Calculated properties

[TASK] Te2Se in P63mc, +3% uniaxial strain along [0001] (remark: doubtful): directional harmonic mean hole mass ⟨1/m_h*⟩⁻¹ = 0.541 m_0
[r²SCAN] Gd2InPd6 in No. 164, +0.75% uniaxial strain along [0001] (remark: doubtful): mean density of states in a window of roughly ±0.2 eV centred on E_F = 0.355 states/eV per atom